First-principles data

Compound  Space group  System  Method  Shortest H-Mo distance [Å]
Mo  Im-3m  Cu-H pair (Cu on Mo's site and interstitial H), 108-site supercell, 1.68 Å apart, sharing 2 host neighbours, H beside 3 Mo  r2SCAN meta-GGA  1.89